| Compound | Space group | System | Method | Density of states within about 0.2 eV of the Fermi energy [states/eV per atom] |
|---|---|---|---|---|
| TiWSi4 | F222 | (110) surface, 6.1 Å film | DFT (PBEsol) | 0.618 |